clean Si(001)-(2×1), reaction Ge2H6(g) → GeH3* + GeH3* (dissociative adsorption; the two halves go to facing atoms of two dimer rows) at whichever two nearby dimer atoms give the lowest path (bare Si and bare Si), 2.36 nm² cell by RPBE//r2SCAN+rVV10 (remark: not checked against measurements) => adsorption energy before reaction, E(adsorbed) − E(separated) 0.06 eV, reaction energy for the lowest-energy site found, from separated reactants to product -1.74 eV
hydroxylated α-cristobalite SiO₂(101) with 4.9 single silanols per nm², reaction O-MoCl4* + AlMe3 → O-MoMeCl3* + AlMe2Cl (ligand swap with a co-reactant; following O-H* + MoCl5 → O-MoCl4* + HCl; the grafted Mo is bonded to one O of the surface), 1.63 nm² cell by rev-vdW-DF2//r2SCAN+rVV10 (remark: not checked against measurements) => adsorption energy before reaction, E(adsorbed) − E(separated) -0.74 eV, ΔE_rxn from the separated reactants to the separated products -0.67 eV, reaction energy from separated reactants to adsorbed products, before desorption -0.83 eV, desorption energy of the gaseous product 0.16 eV